Calculated properties

Calculations on Zn2STe (space group R3m) (-0.8% biaxial strain in the (0001) plane) with PBE+D3 (remark: without LO-TO splitting) yield an ω_max(Γ) of 301 cm⁻¹.